Calculated properties

Q: What does DFT (PBEsol) give for PtCu15 [P-6m2]?
A: The density of states within about 0.4 eV of the Fermi energy is 0.358 states/eV per atom.

Task: estimate the DFT (r2SCAN) result for ordered GaAs0.4Sb0.6 [I-4m2] (+2.4% uniaxial strain along [110]).
Answer: mean atomic volume 26.6 Å³/atom

Q: What does PBEsol+D3(BJ) give for epsilon-InSe?
A: The E_form is -0.47 eV/atom.
When InSe (phase not stated) is measured, the formation enthalpy is -28 kcal/mol (298 K).

Task: estimate the SevenNet-l3i5 (machine-learned potential) result for Pb4HgSeTe4 [I4/mmm].
Answer: softest optical mode frequency at q = 0 (negative if unstable) -38.02 cm^-1

Q: What does GW (G0W0 from HSE06) give for SnBrI [Pnma] (+0.5% biaxial strain in the (001) plane)?
A: The calculated minimum direct band gap is 3.644 eV.

Q: What does DFT (r2SCAN) give for CuSnBi [R-3m] (at 1.5 GPa)?
A: The volume strain ε_V is -2.467 %.

Task: estimate the DFT (PBEsol) result for CrPt2 [I4/mmm].
Answer: mean atomic volume 14.0 Å³/atom

Task: estimate the PBEsol+D3(BJ) result for SnSeS [P3m1] (remark: doubtful: it includes the strain energy of another functional's geometry).
Answer: E_form -0.46 eV/atom

Q: What does TM give for MnCr2PbSe6 [R3]?
A: The density of states within about 0.2 eV of the Fermi energy is 0.306 states/eV per atom, the spin polarisation in the vicinity of the Fermi level is 91.56 % and the largest atomic spin magnetic moment is 3.549 μ_B.

Q: What does r2SCAN+SOC give for BaAgGa2 [Cmcm]?
A: The mean atomic volume is 25.2 Å³/atom.

Task: estimate the DFT (PBEsol) result for Zr3Co2Cu3 [P-62m] (-2.25% uniaxial strain along [0001], other dimensions held).
Answer: density of states within about 0.2 eV of the Fermi energy 0.897 states/eV per atom, E_strained − E_unstrained 4.901 meV/atom and stress along the uniaxial loading direction (positive for tension) -4.305 GPa

Task: estimate the DFT (r2SCAN) result for ordered In0.375Ga0.5Al0.125P [Pm] (+4.5% shear strain between [100] and [010]).
Answer: average nearest-neighbour interatomic distance 2.392 Å, minimum first-shell distance around In 2.490 Å and maximum distance from In to its first-shell neighbors 2.559 Å